Simulation summary

Mg2HgSTe2 (space group P3m1) / PET-MAD-S 1.6 (machine-learned potential) / shear modulus (Hill average): 15.04 GPa / Young's modulus (Hill average): 40.26 GPa / elastic constant C11: 65.35 GPa / elastic constant C12: 30.57 GPa / elastic constant C13: 27.13 GPa / elastic constant C33: 74.09 GPa
CdFeO2 (space group P4/mmm), at the lattice parameters of MgCdO2 / PET-OMat-S (machine-learned potential) / shear modulus (Hill average): 36.73 GPa / Young's modulus (Hill average): 101.8 GPa / elastic constant C11: 201.5 GPa / elastic constant C12: 113.2 GPa / elastic constant C13: 131.2 GPa / elastic constant C33: 187.0 GPa